* Hf3Cr2In3 (space group Immm), FM ordering: DFT-r2SCAN magnetic moment 0.6 μB per atom
* Pb2MnWO6 (space group C2/m): PBEsol+SOC magnetic moment 0.5 μB per atom
* CrCo7 (space group P4/mmm): HLE17 magnetic moment 1.9 μB per atom
* YVNO (space group P4/mmm): DFT-PBEsol magnetic moment 0.0 μB per atom